Calculated properties

a single Ta adatom at a close-packed step of Rh(100) by PBEsol (remark: the same calculation in r2SCAN+rVV10 missed its lab check on metal adatoms) → E_ads at the step foot (vs. free atom, negative = bound) -10.055 eV
bilayer of a-HfO2 on top of a-InGa3Zn2O8, O atom (bonded to 3 Hf at 2.07 to 2.20 Å and 1 In at 2.45 Å; 2.5 Å from the defect's centre; 0.6 Å into the amorphous HfO2 from the interface) at an O vacancy (charge 0; 2.0 Å into the amorphous HfO2 from the interface) in a stack by HSE06 (remark: one small model of the interface; this charge may be bound only by the small cell) → O IAO charge (ground state) -0.77 e
rutile GeO2 [P42/mnm], Al on Ge's site next to Al on Ge's site, charge 0, spin 1, about Cs symmetry, nucleus: Al with 6 O at 1.85 to 2.02 Å, part of the defect, 2.02 Å from the atom with the most spin by DD-PBE0 on HSE06 geometries (remark: the isotropic part lacks core polarization) → isotropic hyperfine parameter a for ²⁷Al -6.82 MHz, axial part b of the aluminum-27 hyperfine interaction (A∥ = A_iso + 2b) 0.52 MHz
the reaction CH3CHCH2N(CH3)CH3* → CH3CHCHN(CH3)CH3* + H* on Al-terminated Ni2Al3(10-11) by r²SCAN+rVV10//rev-vdW-DF2 (remark: the same calculation in rev-vdW-DF2 missed its lab check) → Ea from the adsorbed reactant 1.49 eV